Calculated properties

Within r2SCAN meta-GGA, Ag2CuAsO4 (P1) is found to have a hole conductivity effective mass (directional harmonic mean) of 2.871 m_0.